Relaxed structures from a DFT study of interstitial Si at the C core of the 90° Shockley partial in SiC (F-43m)

They can include metastable forms and reference structures, such as a clean host or a free molecule. Learned potentials proposed many of the starting structures, and made any amorphous part.

The defect in the dipole's cell (C288Si289, charge +1, net moment 1 μB), relaxed in r2SCAN:
577
Lattice="15.0888 -15.1411 0.0158 16.9147 15.1411 -0.0209 0 0 12.3218" pbc="T T T"
Si 17.472 -12.289 0.011
C 8.461 -7.852 0.007
Si 15.606 -7.262 0.006
C 15.62 -5.378 0.007
C 20.898 -5.41 0.005
Si 17.397 -4.769 0.007
Si 22.661 -4.817 0.006
Si 6.599 -4.694 0.007
C 22.661 -2.955 0.009
C 17.468 -2.896 0.009
C 27.83 -2.863 0.002
C 6.522 -2.804 0.004
C 12.177 -2.817 0.001
Si 19.248 -2.307 0.006
Si 24.37 -2.267 0.031
Si 2.88 -2.2 0.01
Si 14.007 -2.196 0.005
C 19.299 -0.471 0.009
C 2.627 -0.312 0.034
C 14.265 -0.313 0.006
C 24.271 -0.35 0.025
Si 0.829 0.321 0.006
Si 16.059 0.32 0
Si 6.054 0.359 0.017
C 16.286 2.207 0.004
C 11.073 2.352 -0.006
Si 18.099 2.827 0.004
Si 23.691 2.828 -0.002
Si 12.824 2.906 0.002
C 18.168 4.719 0.002
C 23.613 4.721 0.001
C 12.869 4.774 0.003
Si 19.971 5.329 0.002
Si 14.632 5.384 0.001
Si 25.402 5.382 -0.011
C 9.341 7.25 -0.009
C 19.978 7.234 -0.003
C 14.637 7.264 0
Si 11.104 7.861 0.001
Si 16.404 7.889 -0.004
Si 21.763 7.88 -0.001
C 11.079 9.73 0.007
C 16.364 9.777 -0.009
C 21.733 9.782 -0.009
Si 12.821 10.387 -0.005
Si 18.132 10.405 -0.011
C 18.034 12.295 -0.017
Si 10.902 0.508 0.14
Si 8.808 0.509 1.169
C 9.401 -2.728 1.449
Si 25.18 0.423 1.376
C 13.078 -12.922 1.548
C 14.754 -10.403 1.548
C 20.039 -10.371 1.531
Si 16.518 -9.777 1.548
Si 11.192 -9.744 1.549
C 16.487 -7.894 1.547
C 21.777 -7.884 1.537
C 11.154 -7.848 1.544
Si 18.252 -7.273 1.546
Si 23.546 -7.29 1.544
Si 12.944 -7.234 1.547
C 18.26 -5.4 1.549
C 23.532 -5.431 1.549
C 7.549 -5.294 1.544
C 12.959 -5.341 1.548
Si 9.363 -4.654 1.506
Si 14.755 -4.731 1.549
Si 16.646 -2.221 1.55
Si 26.961 -2.236 1.543
Si 11.321 -2.147 1.528
C 26.853 -0.333 1.499
Si 18.663 0.295 1.546
Si 30.209 0.325 1.525
C 3.271 2.225 1.534
C 13.648 2.224 1.542
C 18.991 2.169 1.528
C 24.657 2.237 1.546
C 8.451 2.324 1.467
Si 20.869 2.739 1.514
Si 4.992 2.9 1.517
Si 15.427 2.851 1.542
Si 26.436 2.891 1.541
Si 10.202 2.952 1.525
C 15.5 4.739 1.54
C 20.882 4.664 1.525
C 10.224 4.803 1.536
C 26.325 4.767 1.532
Si 22.685 5.315 1.546
Si 6.703 5.398 1.507
Si 11.991 5.392 1.54
Si 17.283 5.362 1.536
C 22.68 7.241 1.538
C 11.987 7.26 1.543
C 17.295 7.254 1.535
Si 13.748 7.887 1.537
Si 19.078 7.88 1.532
C 13.708 9.77 1.535
C 19.044 9.778 1.53
Si 15.464 10.404 1.529
Si 20.823 10.425 1.53
C 15.37 12.293 1.521
Si 17.117 12.931 1.522
C 16.909 14.823 1.522
Si 14.84 -12.291 1.551
Si 7.552 -7.223 1.552
Si 20.026 -4.806 1.55
Si 25.285 -4.813 1.553
C 20.064 -2.939 1.556
C 25.248 -2.928 1.562
C 3.827 -2.819 1.553
C 14.843 -2.84 1.554
Si 21.81 -2.378 1.552
Si 5.61 -2.147 1.567
C 22.034 -0.534 1.631
C 5.343 -0.259 1.615
C 11.739 -0.297 1.59
C 16.852 -0.331 1.551
Si 3.492 0.34 1.565
Si 13.477 0.332 1.562
Si 23.619 -0.417 2.586
C 9.084 -0.275 2.893
Si 8.592 -2.102 3.021
Si 7.584 2.948 3.016
C 7.586 4.803 3.043
C 15.731 -12.927 3.093
Si 17.48 -12.29 3.094
C 12.087 -10.392 3.09
C 17.405 -10.408 3.088
Si 13.863 -9.767 3.09
Si 19.157 -9.771 3.083
C 8.449 -7.873 3.091
C 13.831 -7.877 3.087
C 19.129 -7.901 3.085
Si 15.609 -7.258 3.087
Si 20.89 -7.294 3.083
Si 10.244 -7.216 3.082
C 15.627 -5.371 3.088
C 20.882 -5.439 3.091
C 10.25 -5.295 3.07
Si 22.645 -4.879 3.098
Si 17.405 -4.753 3.088
Si 12.07 -4.698 3.088
Si 6.65 -4.638 3.09
C 22.626 -3.042 3.107
C 17.483 -2.866 3.092
C 27.838 -2.866 3.08
C 12.142 -2.801 3.099
C 6.643 -2.672 3.091
Si 24.377 -2.526 3.15
Si 19.256 -2.258 3.091
Si 2.872 -2.202 3.087
Si 13.991 -2.191 3.097
C 19.423 -0.367 3.095
C 2.637 -0.311 3.089
C 14.253 -0.307 3.122
C 29.38 -0.315 3.074
Si 21.17 0.244 3.07
Si 0.844 0.322 3.077
Si 16.047 0.322 3.105
Si 27.585 0.327 3.065
Si 10.853 0.351 3.093
C 21.694 2.101 3.089
C 11.016 2.242 3.06
C 16.287 2.208 3.08
C 27.323 2.22 3.082
C 5.83 2.35 3.069
Si 23.627 2.697 3.122
Si 18.099 2.831 3.07
Si 12.79 2.861 3.076
Si 29.097 2.857 3.075
C 23.584 4.643 3.092
C 12.849 4.744 3.078
C 18.171 4.724 3.071
Si 19.974 5.334 3.064
Si 25.382 5.349 3.078
Si 9.347 5.404 3.07
Si 14.622 5.368 3.077
C 19.987 7.245 3.067
C 9.339 7.261 3.075
C 14.629 7.253 3.075
Si 11.103 7.869 3.081
Si 16.4 7.882 3.073
Si 21.778 7.895 3.072
C 11.076 9.742 3.087
C 16.36 9.771 3.069
C 21.764 9.82 3.069
Si 12.824 10.386 3.074
Si 18.128 10.401 3.068
C 18.03 12.292 3.063
Si 14.481 12.93 3.062
Si 6.019 0.499 3.217
C 23.432 -0.322 4.316
Si 8.107 0.512 4.254
C 26.71 -0.36 4.55
C 13.078 -12.927 4.637
Si 14.84 -12.293 4.636
C 14.753 -10.404 4.631
C 20.038 -10.369 4.632
Si 11.17 -9.765 4.628
Si 16.518 -9.775 4.63
C 11.144 -7.864 4.621
C 16.489 -7.89 4.628
C 21.78 -7.886 4.622
Si 18.255 -7.266 4.625
Si 23.548 -7.292 4.635
Si 7.546 -7.23 4.63
Si 12.938 -7.243 4.625
C 18.266 -5.388 4.629
C 23.54 -5.435 4.641
C 7.546 -5.302 4.629
C 12.959 -5.349 4.623
Si 20.033 -4.79 4.63
Si 9.357 -4.66 4.622
Si 14.757 -4.732 4.628
C 20.079 -2.915 4.636
C 3.809 -2.838 4.621
C 14.85 -2.844 4.631
C 9.391 -2.733 4.62
Si 26.958 -2.251 4.614
Si 16.65 -2.214 4.632
Si 5.575 -2.148 4.627
C 22.008 -0.483 4.605
C 16.871 -0.327 4.638
Si 3.43 0.331 4.649
Si 18.65 0.307 4.637
Si 30.223 0.321 4.607
C 3.265 2.224 4.624
C 13.635 2.226 4.622
C 18.947 2.19 4.618
C 8.444 2.322 4.551
Si 15.424 2.849 4.619
Si 20.785 2.804 4.61
Si 26.385 2.833 4.632
Si 4.988 2.905 4.622
Si 10.198 2.906 4.598
C 15.498 4.737 4.618
C 20.853 4.702 4.611
C 26.299 4.727 4.617
C 10.221 4.773 4.605
Si 22.664 5.321 4.617
Si 6.705 5.394 4.595
Si 11.986 5.381 4.617
Si 17.282 5.36 4.614
C 22.673 7.243 4.612
C 11.985 7.253 4.619
C 17.294 7.25 4.612
Si 13.748 7.878 4.615
Si 19.076 7.874 4.609
C 13.711 9.757 4.61
C 19.04 9.77 4.606
Si 15.466 10.397 4.609
Si 20.817 10.415 4.607
C 15.375 12.286 4.602
Si 17.122 12.928 4.605
C 16.931 14.823 4.605
Si 25.295 -4.829 4.664
C 25.267 -2.958 4.691
Si 21.837 -2.374 4.651
Si 11.276 -2.15 4.654
C 5.17 -0.287 4.683
C 11.554 -0.265 4.699
Si 13.408 0.344 4.657
C 24.601 2.149 4.719
Si 24.99 0.295 5.093
C 7.828 -0.284 5.962
C 10.264 -5.326 6.15
Si 8.313 -2.137 6.094
C 29.371 -0.335 6.132
Si 27.575 0.265 6.104
C 21.66 2.149 6.142
C 5.882 2.253 6.145
Si 7.594 2.933 6.103
C 7.585 4.788 6.128
Si 9.349 5.385 6.146
C 21.732 9.782 6.148
Si 18.132 10.4 6.15
C 18.036 12.29 6.147
Si 14.474 12.91 6.14
C 15.732 -12.927 6.176
Si 17.477 -12.287 6.176
C 12.067 -10.41 6.169
C 17.407 -10.4 6.17
Si 13.85 -9.775 6.17
Si 19.157 -9.748 6.164
C 8.444 -7.88 6.171
C 13.824 -7.882 6.167
C 19.138 -7.874 6.165
Si 15.606 -7.257 6.168
Si 20.906 -7.263 6.163
Si 10.241 -7.236 6.162
C 15.628 -5.368 6.169
C 20.919 -5.388 6.168
Si 22.692 -4.799 6.182
Si 6.598 -4.695 6.168
Si 12.078 -4.713 6.164
Si 17.409 -4.744 6.169
C 17.493 -2.855 6.172
C 22.74 -2.909 6.183
C 27.838 -2.904 6.153
C 6.522 -2.805 6.165
C 12.174 -2.822 6.165
Si 2.881 -2.202 6.172
Si 14.004 -2.197 6.171
Si 19.274 -2.233 6.173
C 2.635 -0.314 6.201
C 14.261 -0.313 6.174
C 19.492 -0.344 6.156
Si 0.842 0.32 6.178
Si 16.051 0.322 6.171
Si 21.296 0.266 6.151
Si 6.056 0.358 6.178
C 16.276 2.21 6.165
C 27.288 2.161 6.164
C 11.074 2.352 6.155
Si 18.08 2.839 6.162
Si 23.533 2.761 6.194
Si 29.07 2.836 6.158
Si 12.826 2.907 6.162
C 18.161 4.727 6.159
C 23.552 4.68 6.165
C 12.87 4.775 6.161
Si 19.959 5.345 6.156
Si 25.359 5.336 6.156
Si 14.634 5.383 6.16
C 9.343 7.24 6.153
C 19.973 7.242 6.154
C 14.637 7.262 6.158
Si 11.105 7.853 6.166
Si 16.406 7.884 6.155
Si 21.761 7.88 6.153
C 11.08 9.719 6.183
C 16.364 9.772 6.151
Si 12.826 10.364 6.152
Si 24.51 -2.308 6.293
Si 10.903 0.507 6.302
C 25.103 -0.491 6.807
Si 8.809 0.508 7.33
C 26.603 -0.489 7.514
C 9.4 -2.73 7.61
C 22.095 -0.39 7.632
C 8.453 2.322 7.629
C 13.075 -12.933 7.706
Si 14.836 -12.294 7.711
C 14.751 -10.406 7.708
C 20.04 -10.371 7.691
Si 11.142 -9.798 7.708
Si 16.517 -9.773 7.708
C 11.131 -7.883 7.704
C 16.492 -7.887 7.706
C 21.777 -7.887 7.697
Si 12.929 -7.252 7.708
Si 18.259 -7.258 7.705
Si 23.546 -7.301 7.705
Si 7.546 -7.226 7.712
C 23.538 -5.454 7.71
C 12.955 -5.351 7.709
C 18.278 -5.376 7.706
C 7.547 -5.296 7.704
Si 20.049 -4.764 7.707
Si 9.361 -4.657 7.667
Si 14.755 -4.732 7.71
C 20.116 -2.879 7.702
C 3.828 -2.82 7.715
C 14.849 -2.838 7.716
Si 21.886 -2.281 7.704
Si 26.965 -2.33 7.709
Si 16.656 -2.21 7.713
Si 5.611 -2.147 7.728
Si 11.32 -2.148 7.69
C 16.881 -0.321 7.715
Si 3.497 0.339 7.729
Si 13.478 0.333 7.727
Si 18.685 0.31 7.705
Si 30.191 0.314 7.679
C 3.275 2.225 7.696
C 13.649 2.225 7.706
C 18.952 2.194 7.704
Si 26.282 2.733 7.696
Si 20.788 2.808 7.702
Si 4.994 2.9 7.678
Si 10.203 2.95 7.687
Si 15.43 2.853 7.711
C 15.501 4.74 7.704
C 20.852 4.706 7.701
C 26.253 4.67 7.69
C 10.225 4.799 7.697
Si 22.658 5.336 7.708
Si 6.703 5.397 7.668
Si 11.992 5.387 7.701
Si 17.285 5.362 7.704
C 11.989 7.253 7.707
C 17.296 7.253 7.699
C 22.67 7.253 7.696
Si 13.749 7.88 7.701
Si 19.079 7.878 7.698
C 13.709 9.759 7.699
C 19.045 9.776 7.693
Si 15.464 10.395 7.692
Si 20.824 10.424 7.69
C 15.369 12.282 7.683
Si 17.114 12.926 7.684
C 16.9 14.819 7.682
Si 25.287 -4.845 7.758
C 25.261 -3.006 7.819
C 5.346 -0.26 7.777
C 11.739 -0.297 7.754
C 24.376 2.112 7.763
Si 23.855 0.241 7.939
C 9.084 -0.275 9.054
Si 27.441 0.273 9.138
C 15.733 -12.928 9.248
C 12.067 -10.414 9.244
C 17.405 -10.406 9.247
Si 13.849 -9.778 9.246
Si 19.157 -9.767 9.241
C 8.447 -7.875 9.248
C 13.826 -7.884 9.245
C 19.131 -7.895 9.243
Si 15.608 -7.258 9.246
Si 20.892 -7.284 9.239
Si 10.24 -7.222 9.24
C 15.633 -5.368 9.247
C 20.89 -5.426 9.243
C 10.25 -5.298 9.229
Si 22.655 -4.859 9.239
Si 12.07 -4.7 9.248
Si 17.415 -4.743 9.246
Si 6.65 -4.636 9.25
C 22.653 -3.036 9.225
C 17.506 -2.855 9.247
Si 2.872 -2.204 9.248
Si 19.29 -2.234 9.244
Si 8.592 -2.102 9.182
C 2.635 -0.312 9.248
C 19.524 -0.346 9.24
C 29.299 -0.331 9.182
Si 0.84 0.321 9.232
Si 21.324 0.262 9.19
C 21.678 2.145 9.245
C 11.016 2.242 9.222
C 27.276 2.173 9.205
C 5.831 2.349 9.23
Si 29.062 2.829 9.212
Si 7.584 2.947 9.177
Si 12.791 2.861 9.24
C 12.85 4.742 9.241
C 18.171 4.726 9.248
C 7.586 4.801 9.203
Si 25.365 5.343 9.233
Si 9.347 5.4 9.232
Si 14.622 5.368 9.243
C 19.986 7.248 9.242
C 9.34 7.253 9.238
C 14.63 7.253 9.242
Si 16.401 7.881 9.239
Si 21.776 7.903 9.237
C 16.36 9.769 9.233
C 21.763 9.824 9.231
Si 12.822 10.368 9.247
Si 18.128 10.4 9.231
C 18.029 12.29 9.224
Si 14.466 12.919 9.217
Si 17.48 -12.289 9.253
C 27.839 -2.892 9.261
C 12.145 -2.802 9.26
C 6.643 -2.671 9.251
Si 24.34 -2.355 9.335
Si 13.995 -2.191 9.257
C 14.263 -0.306 9.284
Si 16.064 0.324 9.263
Si 10.852 0.351 9.255
C 16.291 2.211 9.254
Si 18.103 2.834 9.257
Si 23.548 2.786 9.287
C 23.557 4.697 9.26
Si 19.973 5.338 9.253
Si 11.106 7.854 9.252
C 11.083 9.711 9.27
Si 6.02 0.499 9.379
C 23.841 -0.534 9.657
Si 8.107 0.512 10.416
C 22.359 -0.539 10.481
Si 21.87 -2.349 10.746
C 26.741 -0.347 10.734
Si 30.186 0.318 10.733
C 8.444 2.322 10.712
C 16.909 14.824 10.746
C 13.068 -12.929 10.774
Si 14.834 -12.296 10.785
C 14.751 -10.407 10.786
C 20.036 -10.369 10.791
Si 11.176 -9.761 10.783
Si 16.516 -9.777 10.786
C 11.149 -7.859 10.779
C 16.489 -7.892 10.786
C 21.777 -7.886 10.779
Si 18.256 -7.266 10.783
Si 23.544 -7.287 10.79
Si 7.55 -7.22 10.789
Si 12.94 -7.241 10.784
C 18.271 -5.387 10.786
C 23.531 -5.431 10.794
C 7.548 -5.296 10.788
C 12.962 -5.348 10.782
Si 20.042 -4.784 10.782
Si 25.281 -4.808 10.814
Si 9.36 -4.656 10.781
Si 14.759 -4.733 10.786
C 20.099 -2.903 10.784
C 25.238 -2.941 10.843
C 3.809 -2.838 10.782
C 14.856 -2.844 10.788
C 9.393 -2.73 10.779
Si 16.661 -2.219 10.788
Si 26.936 -2.246 10.783
Si 5.575 -2.148 10.788
Si 11.277 -2.149 10.814
C 5.168 -0.286 10.843
C 16.898 -0.331 10.792
Si 3.428 0.331 10.808
Si 13.41 0.345 10.815
Si 18.719 0.303 10.778
Si 24.962 0.295 10.815
C 3.264 2.224 10.783
C 13.635 2.227 10.786
C 18.992 2.18 10.804
C 24.609 2.185 10.782
Si 15.425 2.849 10.787
Si 20.853 2.758 10.809
Si 26.387 2.843 10.758
Si 4.987 2.905 10.781
Si 10.197 2.906 10.76
C 15.497 4.738 10.784
C 20.875 4.68 10.799
C 26.308 4.739 10.768
C 10.22 4.773 10.768
Si 22.671 5.347 10.793
Si 6.704 5.395 10.753
Si 11.987 5.377 10.782
Si 17.283 5.36 10.785
C 11.988 7.244 10.787
C 17.294 7.251 10.779
C 22.674 7.26 10.78
Si 13.748 7.879 10.783
Si 19.077 7.876 10.779
C 13.711 9.76 10.783
C 19.04 9.771 10.771
Si 15.464 10.401 10.772
Si 20.817 10.416 10.77
C 15.371 12.291 10.761
Si 17.118 12.93 10.761
C 11.555 -0.264 10.859
C 7.826 -0.283 12.123
C 15.724 -12.928 12.331
C 12.085 -10.39 12.327
C 17.403 -10.404 12.329
Si 13.861 -9.768 12.328
Si 19.153 -9.753 12.323
C 13.828 -7.878 12.327
C 19.131 -7.884 12.325
Si 20.896 -7.275 12.32
Si 10.256 -7.216 12.32
C 10.27 -5.313 12.309
Si 12.083 -4.706 12.323
Si 8.314 -2.136 12.254
C 29.393 -0.319 12.288
Si 22.45 0.238 12.258
Si 27.62 0.32 12.256
C 21.898 2.104 12.314
C 27.322 2.216 12.302
C 5.881 2.254 12.306
Si 7.593 2.935 12.264
Si 29.096 2.858 12.302
C 7.584 4.791 12.288
Si 9.348 5.391 12.306
Si 14.476 12.927 12.298
